Simulation summary

We ran DFT (r2SCAN) on Sn3Mg2Se2Te3 (#71) and found that its atomic volume is 28 A^3/atom.
We ran DFT (PBEsol) on trirutile Ta2VO6 ((100) in-plane biaxial strain of +2%, no out-of-plane cell relaxation) (remark: not the ground state) and found that its maximum local spin moment is 2.278 μB, its E_strained − E_unstrained is 11.46 meV atom⁻¹ and its mean in-plane stress (negative in compression) is 8.405 GPa.
We ran Stillinger-Weber (force field) on CdHg4S2Se3 (#44) and found that its lowest Γ-point phonon frequency excluding acoustic modes (imaginary reported as negative) is 40.28 cm⁻¹.
When the barium tungsten oxide Ba2WO5 (#62) (+1.5% isotropic strain within the (001) plane) is calculated with DFT (r2SCAN), the atomic volume is 16 A^3/atom.